| compound | symmetry | method | E_form [eV per atom] |
|---|---|---|---|
| monoclinic GeSeTe3Zr | P21/m, no. 11 | r2SCAN+rVV10 | -0.67 |
| rhombohedral MgSc2Te4 | R-3m, no. 166 | r2SCAN+rVV10 | -1.27 |
| cubic AsCs2F6Na | Fm-3m, no. 225 | r²SCAN | -2.69 |
| rhombohedral Au3Pd5Th6 | R3, no. 146 | PBE | -0.77 |